MgBeCl4 in I-4 by r²SCAN+rVV10 -> net magnetic moment 0.0 μB per atom